Computed values

Compound, Space group, Case, Method, E(compound) − E(competing-phase mixture) in BEEF-vdW [meV/atom]
Cu1 Ge3 Sr1, I4mm, compare: mixture, BEEF-vdW against the same mixture relaxed again, 30
MAX-phase Mo2GaC, -, compare: mixture, BEEF-vdW against the same mixture relaxed again, 7